Bi3SbTe6 [Cm, no. 8]
functional: HSE06+D3(BJ)
remark: doubtful: it includes the strain energy of another functional's geometry
ΔE_mix vs. R3m Bi2Te3 and R3m Sb2Te3: 1.026 meV atom⁻¹